{"formula": "PtSSe", "case": "sheet", "xc": "RPBE", "remark": "doubtful", "electron affinity (EA) [eV]": 3.95}
{"formula": "Ga2SeS", "case": "sheet", "xc": "HSE06@PBE", "remark": "doubtful", "electron affinity (EA) [eV]": 3.28}
{"formula": "BiSbSeTe2", "case": "sheet, parallel bilayer, Te-on-Bi stacking", "xc": "PBE+D3", "remark": "doubtful", "electron affinity (EA) [eV]": 5.49}
{"formula": "InSe (indium monoselenide)", "case": "sheet", "xc": "PBE+D3(BJ)", "electron affinity (EA) [eV]": 4.37}
{"formula": "WSSe", "case": "sheet, parallel bilayer, S-on-W stacking", "xc": "vdW-DF-cx", "remark": "doubtful", "electron affinity (EA) [eV]": 3.40}
{"formula": "PtS2 (platinum disulfide)", "case": "sheet, 180°-twisted bilayer with S directly above non-interfacial S", "xc": "PBE", "remark": "doubtful", "electron affinity (EA) [eV]": 4.64}
{"formula": "Bi2Te3", "case": "sheet, two layers, parallel, Te over Bi", "xc": "HSE06", "electron affinity (EA) [eV]": 4.23}
{"formula": "ordered AlSe0.5S0.5", "case": "sheet, parallel bilayer, Se-on-S stacking", "xc": "PBE+D3(BJ)", "remark": "doubtful", "electron affinity (EA) [eV]": 4.12}
{"formula": "BeSiCS", "case": "sheet", "xc": "HSE06@PBE", "remark": "doubtful", "electron affinity (EA) [eV]": 4.10}
{"formula": "WSeTe", "case": "sheet, 2L, θ = 180°, Te atop Se", "xc": "optB88-vdW", "remark": "doubtful", "electron affinity (EA) [eV]": 4.83}
{"formula": "AsSbSe2Te", "case": "sheet", "xc": "LDA", "remark": "doubtful", "electron affinity (EA) [eV]": 4.71}
{"formula": "WTe2", "case": "sheet", "xc": "WC", "electron affinity (EA) [eV]": 3.65}
{"formula": "CdI2 (cadmium iodide)", "case": "sheet", "xc": "PBE+D3(BJ)", "electron affinity (EA) [eV]": 3.85}
{"formula": "PbHgTe2", "case": "sheet, two layers, parallel, Te over Hg", "xc": "r²SCAN+D3(BJ)", "remark": "doubtful", "electron affinity (EA) [eV]": 4.74}
{"formula": "SnO2 (tin dioxide)", "case": "sheet, two monolayers stacked with a 180° twist, oxygen above oxygen", "xc": "PBEsol", "electron affinity (EA) [eV]": 5.99}
{"formula": "Sb2Se3 (antimony selenide)", "case": "sheet", "xc": "PBE0@PBE", "electron affinity (EA) [eV]": 4.39}
{"formula": "Sb2Se2Te", "case": "sheet, two layers, turned 180°, Se over Se", "xc": "HSE06@PBE", "remark": "doubtful", "electron affinity (EA) [eV]": 3.98}
{"formula": "CaCl2 (calcium chloride)", "case": "sheet, two stacked monolayers, same orientation, chlorine above deeper-lying chlorine", "xc": "r²SCAN+D3(BJ)", "electron affinity (EA) [eV]": 2.34}
{"formula": "InGaSe2", "case": "sheet", "xc": "HSE06", "remark": "doubtful", "electron affinity (EA) [eV]": 3.91}
{"formula": "HfSe2 (hafnium diselenide)", "case": "sheet, parallel-stacked bilayer, Se on top of Se", "xc": "PBE0@PBE", "electron affinity (EA) [eV]": 4.42}
{"formula": "WSTe", "case": "sheet, 2L, θ = 180°, S atop W", "xc": "optB86b-vdW", "remark": "doubtful", "electron affinity (EA) [eV]": 3.25}
{"formula": "GeSe (germanium selenide)", "case": "sheet", "xc": "HSE06@PBE", "remark": "doubtful", "electron affinity (EA) [eV]": 3.51}
{"formula": "BiSbSe3", "case": "sheet, two layers, turned 180°, Se over a deeper Se", "xc": "HSE06", "remark": "doubtful", "electron affinity (EA) [eV]": 4.84}
{"formula": "InGaTe2", "case": "sheet, two layers, parallel, Te over a hollow", "xc": "r²SCAN+D4", "remark": "doubtful", "electron affinity (EA) [eV]": 3.82}
{"formula": "HgGeSe2", "case": "sheet", "xc": "rev-vdW-DF2", "remark": "doubtful", "electron affinity (EA) [eV]": 5.47}
{"formula": "BiSbSe2Te", "case": "sheet, 2L, θ = 180°, Se atop Sb", "xc": "LDA", "electron affinity (EA) [eV]": 5.04}
{"formula": "GaS (gallium(II) sulfide)", "case": "sheet, parallel-stacked bilayer, S on top of S", "xc": "HSE06@PBE", "electron affinity (EA) [eV]": 3.54}
{"formula": "SnS2 (tin disulfide)", "case": "sheet, parallel-stacked bilayer, S on top of S", "xc": "HSEsol", "electron affinity (EA) [eV]": 5.13}
{"formula": "CdBr2", "case": "sheet, two layers, turned 180°, Br over a deeper Br", "xc": "HSEsol", "electron affinity (EA) [eV]": 3.88}
{"formula": "MoSe2", "case": "sheet, two layers, parallel, Se over Se", "xc": "LDA", "electron affinity (EA) [eV]": 4.14}
{"formula": "Bi2S3 (bismuth sulfide)", "case": "sheet, two stacked monolayers, same orientation, sulfur above deeper-lying sulfur", "xc": "PBE+D3(BJ)", "electron affinity (EA) [eV]": 5.30}
{"formula": "WS2 (tungsten disulfide)", "case": "sheet", "xc": "rev-vdW-DF2", "electron affinity (EA) [eV]": 3.96}